Computed values

| Formula | System | Method | Remark | Lowest-formation-energy charge state at the VBM of monoclinic HfO2 [e] | Stable charge state for a Fermi level at the conduction band bottom of monoclinic HfO2 [e] |
|---|---|---|---|---|---|
| oxygen vacancy with an added hydrogen atom near the interface of monoclinic HfO2(001) deposited on amorphous SiO2 | distance from interface 1 into the amorphous SiO2: 2.0 Å | HISS | one site in one model; shallow levels aren't counted; the passivant doesn't stay bonded at the defect; includes a wider rearrangement of the stack | 3 | -1 |